First-principles data

According to DFT-HSE06, a Ge substitutional on Al in alpha-aluminium oxide (remark: some electrons of Ge_Al(-3) may be the host's own) has a net spin moment at charge -3 of 0 μB.
According to DFT-r2SCAN, Bi as a dilute alloying solute in Fe2P-type dinickel phosphide (remark: it replaces P) has an enthalpy of solution at saturation of 2.25 eV and a solute misfit volume of 15.7 Å³ per solute atom.
At the DFT-HSE06 level, interstitial H in Mg3Sb2 (space group P-3m1) shows a (+1/-1) charge transition level above the VBM of 0.22 eV and a (+1/-1) charge transition level below the CBM of 0.40 eV.
At the DFT-r2SCAN level, the (010) surface of Ca7NbSi2N9 (space group P21/m) (ending in Ca over 2 Ca) shows an unoccupied surface-state depth (Ec − Ess) of 0.75 eV and a half the trace of the surface stress tensor (tensile positive) of 0.8 N/m.
At the DFT-HSE06 level, a P–N defect pair (P_{Si}–N_{O}) in hafnon (hafnium orthosilicate) (remark: N_O–P_Si(+5) may not be converged) shows an association energy (> 0 is attractive) for (N_{O}–P_{Si})[+5] formed from N_{O}[+4] + P_{Si}[+1] of -0.74 eV.
At the DFT-r2SCAN level, the (111) surface of Fe3Ge (space group Fm-3m) (ending in half a plane of Ge over Fe) shows a half the trace of the surface stress tensor (tensile positive) of 1.5 N/m.
At the r²SCAN+rVV10 with HSE06 band edges level, the N vacancy in P2N6H10S (space group P2_1/c) (site 4e at 0.17 0.62 0.68, in equilibrium with the phases into which the crystal would decompose) (remark: further charges may be stable) shows a formation energy E_f of the defect with charge +1 for a Fermi level at the top of the valence band of -0.50 eV, a formation energy E_f of the defect with charge 0 for a Fermi level at the top of the valence band of 1.82 eV and a formation energy E_f of the defect with charge -1 for a Fermi level at the top of the valence band of 4.91 eV.
According to DFT-r2SCAN, an excess electron self-trapped as a small polaron in Rb2PdF6 (space group Fm-3m) has an EST of 1.33 eV, a depth of the level below the bottom of the conduction band of 2.80 eV and a structural distortion energy ΔE_dist of 1.47 eV.
At the r²SCAN+U level, the (10-11) facet of Sr3Ni2O6 (space group R-3c) (top layer a half-occupied layer of Ni, then O, from the bulk band edges) shows an E_vac − E_VBM of 5.05 eV.
At the r²SCAN+rVV10 with HSE06 band edges level, interstitial H in K3BAs2 (space group C2/c) (in the growth that favours it most) shows a defect formation enthalpy with the Fermi energy at midgap of 1.24 eV.
At the r²SCAN+rVV10 with HSE06 band edges level, the Se vacancy in Cu3Ga3Te4Se2 (space group C2) (site 2a at 0 0.25 0, in the growth that favours it most) (remark: further charges may be stable) shows a defect formation enthalpy with the Fermi energy at midgap of 1.89 eV.
At the DFT-r2SCAN level, the (100) facet of Sc4MgRh5 (space group P4/mmm) (top layer Sc4Mg, then 5 Rh and, on the other side, top layer 5 Rh, then Sc4Mg) shows an average surface energy of 2.33 J/m^2 and a mean tensile surface stress τ (in-plane average) of 0.6 N/m.
According to r²SCAN with HSE06 band edges, the Ca vacancy in Ca3VN3 (space group Cmcm) (site 4c at 0 0.11 0.25) (remark: further charges may be stable) has a spectral width of the emission at T = 300 K (e⁻ capture, initial q = -1) of 0.29 eV.
At the DFT-HSE06 level, a S–Fe defect pair (S_{N}–Fe_{Ga}) in gallium(III) nitride shows a net spin moment at charge +1 of 5 μB and a net spin moment at charge 0 of 4 μB.
According to r²SCAN+rVV10, Ti2Te3 (space group R-3) has an electronic density of states N(EF) with SO coupling of 0.50 per eV per atom.
At the r²SCAN with HSE06 band edges level, a N interstitial in beta-tricalcium dinitride shows a (+1/0) charge transition level above the VBM of 1.13 eV, a donor ionization energy (+1/0) of 0.59 eV, an acceptor ionization energy (0/-1) of 1.32 eV and a (0/-1) charge transition level below the CBM of 0.39 eV.
According to r²SCAN with HSE06 band edges, 9R perovskite barium metasilicate has a p-type limit of EF − EV of 1.06 eV and an n-type doping limit below the CBM of 1.51 eV.
At the DFT-r2SCAN level, a random solid solution of LaLuxRh1−xO3 (x = 0.25) (space group Pnma) shows a mean atomic volume of 13.0 Å³/atom.
At the DFT-r2SCAN level, a dilute O substitutional on C in V3GeC (space group Cmcm) shows an enthalpy of solution at saturation of 0.95 eV and a solute misfit volume of -0.5 Å³ per solute atom.
At the r²SCAN with HSE06 band edges level, a N substitutional on O in bismuth scandium oxide (space group C2/c) (site 8f at 0.16 0.46 0.37) shows an unpaired-electron count n_unp at a net charge of +3 of 0.00, an unpaired-electron count n_unp at a net charge of +1 of 0.00, an unpaired-electron count n_unp at a net charge of 0 of 1 and an unpaired-electron count n_unp at a net charge of -1 of 0.00.
According to r²SCAN+U, the (11-20) facet of hexagonal perovskite rubidium nickel trichloride (top layer Cl, then RbNiCl, from the bulk band edges) has an E_vac − E_VBM of 7.27 eV.
At the DFT-HSE06 level, interstitial H in 21R-SiC (space group R3m) shows a (+1/-1) charge transition level above the VBM of 1.83 eV and a (+1/-1) charge transition level below the CBM of 0.91 eV.
At the r²SCAN+rVV10 with HSE06 band edges level, Bi vacancy in Bi2O2(TeO3) (space group Aem2) (site 4c at 0.38 0.25 0.48) (remark: further charges may be stable) shows a ZPL of the conduction-band-to-defect transition (initial charge state +1) of 1.91 eV, a Franck–Condon shift for electron capture at charge +1 of 1.64 eV, an average vibrational quantum for electron capture by a centre of charge +1 of 74 meV and a classical NMP barrier (e⁻ capture, initial charge state +1) of 0.01 eV.
At the DFT-r2SCAN level, the (001) facet of Sc4AsS3 (space group I4/mmm) (top layer Sc2AsS, then Sc2S2 and, on the other side, top layer Sc2S2, then Sc2AsS) shows an average surface energy of 0.63 J/m^2 and a mean tensile surface stress τ (in-plane average) of 2.0 N/m.